Computed values

Compound & Method & Remark & Thermodynamic threshold energy at 0 K [eV] \\
\hline
gas-phase dissociative electron attachment e⁻ + La(vinyl)3 → La(vinyl)2⁻ + C2H3 & B2GP-PLYP-D3(BJ)//ωB97X-D3(BJ) & not checked against measurements & 2.75 \\
gas-phase ion-pair formation e⁻ + InCl2(NMe2) → InCl2⁻ + NMe2⁺ (rearranged) + e⁻ & CCSD(T)//ωB97X-D3(BJ) & not checked against measurements & 4.86 \\